Simulation summary

Ge2Si2Sn3 (space group No. 1), substitutional Al on the Si site (next to 3 Ge and 1 Si), 1 in 8 / PET-OMAD-S (machine-learned potential) / energy of substitution -0.14 eV
Sn3SiGe (space group Imm2) / DFT (PBEsol) / atomic volume 28.7 Å³/atom
mu-phase Ni6Ta7(10-11) surface, 8.3 Å film / HSE06 hybrid DFT / DOS near EF (about ±0.2 eV) 0.629 states/eV per atom
Y4CBiSb (space group Cmcm) / HSEsol+SOC / theoretical bandgap energy 0.00 eV
Ge2InNaO6 pyroxene, neutral O vacancy defect (3-fold site), 40-atom cell, from the pure elements / DFT (PBEsol) / ΔEf 3.21 eV
Al2Ga4PSb5 (space group No. 156), substitutional Mg on the Ga site (site 4 of 4), 1 in 12 / r2SCAN meta-GGA / lattice parameter along the a axis 4.249 Å / c-axis lattice parameter 21.21 Å / average nearest-neighbor distance at the 4-coordinate dopant site 2.687 Å / change in cell volume per atom 0.551 %
ordered CsKTe0.5Se0.5 (space group No. 74) / r2SCAN meta-GGA / formation enthalpy -1.26 eV atom⁻¹
LaSSeY(11-20) surface (space group No. 160), 4.0 Å film / HSE06 hybrid DFT / DOS near EF (about ±0.2 eV) 0.653 states/eV per atom